At the r2SCAN+rVV10 level, a freestanding (011)-oriented Hf₀.₅Zr₀.₅O₂ thin film 8 cation layers thick, cut from the ferroelectric orthorhombic Pca2_1 phase (P along c, Hf and Zr ordered on alternate planes, F⁻ adsorption on the positive side and F-for-O substitution on the negative side, 2 of each per 37 Å²) (remark: not checked against measurements; it may have no barrier to the lower form; only metastable; the k-mesh can miss a band edge) shows an electron affinity from the bulk CBM at the positive polar surface of 1.62 eV and an electron affinity of the P− face measured from the bulk E_C of 1.39 eV.
At the r2SCAN+rVV10 level, an unsupported 10-cation-layer slab model of the rutile (P42/mnm) SnO₂ (001) surface (HF coverage of 1 per 23 Å² on each side) (remark: not checked against measurements; sensitive to the arrangement of H; the k-mesh can miss a band edge) shows an electron affinity (EA) from the bulk conduction band minimum, higher-vacuum-level face of 6.73 eV and an E_vac − E_CBM(bulk) at the face with the lower vacuum level of 6.67 eV.
At the r2SCAN+rVV10 level, a (010) slab in vacuum with 10 cation layers cleaved from bulk θ-Al₂O₃ (space group C2/m) (top and bottom surfaces each with 3 HF added per 64 Å², Miller indices of the 11.8 × 2.9 × 5.6 Å cell) (remark: not checked against measurements; sensitive to the arrangement of H; the k-mesh can miss a band edge) shows an electron affinity from the bulk CBM, averaged over both surfaces of 2.71 eV.
According to HSE06 on r2SCAN+rVV10 geometries, a freestanding (100)-oriented ZrO₂ thin film 3 cation layers thick, cut from the ferroelectric orthorhombic Pca2_1 phase (without surface passivation, polar axis along [001]) (remark: not checked against measurements; it may have no barrier to the lower form; only metastable; the k-mesh can miss a band edge) has an electron affinity (EA) from the bulk conduction band minimum, higher-vacuum-level face of 3.14 eV and an E_vac − E_CBM(bulk) at the face with the lower vacuum level of 2.87 eV.